Computed values

SrCaSi (strontium calcium silicide) (space group Pnma, #62), temperature: 300, doping: 20 by r²SCAN's bands with HSE06's correction to the gap (with spin-orbit coupling) → calculated band gap with SOC (negative for band overlap) 0.85 eV